Simulation summary

[LDA on r2SCAN+rVV10 geometries] free-standing (111) slab of polar orthorhombic (Pca21) ZrO2 with 6 cation layers, polar axis c, with 1 × (OH⁻ added on the positive face and H⁺ added on the negative face), doped with 1 Al for Zr and 1 interstitial H per 46 Å² cell, dopants in the outermost cation layer at the polarization's negative face (remark: not checked against measurements; includes a lasting rearrangement of the host): Al solution energy with α-Al2O3 and H2O as reactants and monoclinic ZrO2 as product = -0.543 eV per Al